Simulation summary

C [No. 227], (110) facet, 7.5 Å film, hydrogen-capped; DFT (r2SCAN); distance between the film's outermost nuclei other than H 6.250 Å; shortest distance between two atoms other than H 1.522 Å
Sn [No. 194], (0001) facet, 15.3 Å film, hydrogen-capped; DFT (PBE); distance between the film's outermost nuclei other than H 12.35 Å; shortest distance between two atoms other than H 2.859 Å
ordered Si0.5Sn0.5 [No. 8], (010) facet, 6.3 Å film, hydrogen-capped; DFT (PBEsol); distance between the film's outermost nuclei other than H 4.345 Å; shortest distance between two atoms other than H 2.341 Å
zinc-blende SiGe [F-43m], (110) surface, 11.9 Å film, hydrogen-capped; DFT (PBE); distance between the film's outermost nuclei other than H 9.850 Å; shortest distance between two atoms other than H 2.410 Å
Ge5Si [Imm2], (010) surface, 18.0 Å film, hydrogen-capped; DFT (PBEsol); distance between the film's outermost nuclei other than H 15.87 Å; shortest distance between two atoms other than H 2.394 Å
hexagonal diamond Si [P63/mmc], (11-20) surface, 5.7 Å film, hydrogen-capped; DFT (PBEsol); distance between the film's outermost nuclei other than H 3.798 Å; shortest distance between two atoms other than H 2.344 Å
Ge2Si [No. 12], (100) facet, 6.0 Å film, hydrogen-capped; DFT (PBE); distance between the film's outermost nuclei other than H 3.966 Å; shortest distance between two atoms other than H 2.412 Å
3C-SiC, (110) facet, 7.7 Å film, hydrogen-capped; DFT (PBEsol); distance between the film's outermost nuclei other than H 6.133 Å; shortest distance between two atoms other than H 1.867 Å
ordered Sn0.25Si0.25Ge0.5 [No. 160], (11-20) facet, 6.2 Å film, hydrogen-capped; DFT (PBEsol); distance between the film's outermost nuclei other than H 4.279 Å; shortest distance between two atoms other than H 2.396 Å
SnSi2Ge3 [No. 156], (11-20) facet, 4.1 Å film, hydrogen-capped; DFT (PBEsol); distance between the film's outermost nuclei other than H 2.184 Å; shortest distance between two atoms other than H 2.387 Å
Ge-I, (001) facet, 5.7 Å film, hydrogen-capped; DFT (PBEsol); distance between the film's outermost nuclei other than H 4.172 Å; shortest distance between two atoms other than H 2.439 Å
SnSi3 [R3m], (11-20) surface, 8.1 Å film, hydrogen-capped; DFT (PBEsol); distance between the film's outermost nuclei other than H 6.318 Å; shortest distance between two atoms other than H 2.348 Å
ordered Sn0.5Ge0.5 [No. 166], (0001) facet, 14.1 Å film, hydrogen-capped; DFT (PBEsol); distance between the film's outermost nuclei other than H 11.17 Å; shortest distance between two atoms other than H 2.455 Å
ordered Si0.5Ge0.5C [No. 115], (100) facet, 4.7 Å film, hydrogen-capped; DFT (r2SCAN); distance between the film's outermost nuclei other than H 3.200 Å; shortest distance between two atoms other than H 1.872 Å
Si3Ge [Cc], (010) surface, 13.4 Å film, hydrogen-capped; DFT (PBEsol); distance between the film's outermost nuclei other than H 11.29 Å; shortest distance between two atoms other than H 2.315 Å
ordered Ge0.8Si0.2 [No. 12], (100) facet, 17.4 Å film, hydrogen-capped; DFT (PBE); distance between the film's outermost nuclei other than H 16.24 Å; shortest distance between two atoms other than H 2.367 Å
SnGeSi [C2/m], (110) surface, 7.9 Å film, hydrogen-capped; DFT (PBEsol); distance between the film's outermost nuclei other than H 7.288 Å; shortest distance between two atoms other than H 2.350 Å
Ge3Si [P63mc], (10-10) surface, 13.7 Å film, hydrogen-capped; DFT (PBEsol); distance between the film's outermost nuclei other than H 12.57 Å; shortest distance between two atoms other than H 2.390 Å
Si3Ge2Sn [P3m1], (11-20) surface, 4.1 Å film, hydrogen-capped; DFT (PBE); distance between the film's outermost nuclei other than H 2.221 Å; shortest distance between two atoms other than H 2.359 Å
SnSi2 [No. 119], (100) facet, 8.3 Å film, hydrogen-capped; DFT (PBE); distance between the film's outermost nuclei other than H 6.298 Å; shortest distance between two atoms other than H 2.362 Å
SnC [No. 186], (10-10) facet, 9.2 Å film, hydrogen-capped; DFT (PBEsol); distance between the film's outermost nuclei other than H 8.190 Å; shortest distance between two atoms other than H 2.159 Å
ordered Sn0.25Ge0.75 [No. 160], (11-20) facet, 6.3 Å film, hydrogen-capped; DFT (PBEsol); distance between the film's outermost nuclei other than H 4.272 Å; shortest distance between two atoms other than H 2.446 Å
ordered Si0.5Ge0.25Sn0.25 [No. 160], (11-20) facet, 6.1 Å film, hydrogen-capped; DFT (PBEsol); distance between the film's outermost nuclei other than H 4.290 Å; shortest distance between two atoms other than H 2.359 Å
GeSi2 [P3m1], (11-20) surface, 3.9 Å film, hydrogen-capped; DFT (PBEsol); distance between the film's outermost nuclei other than H 1.947 Å; shortest distance between two atoms other than H 2.342 Å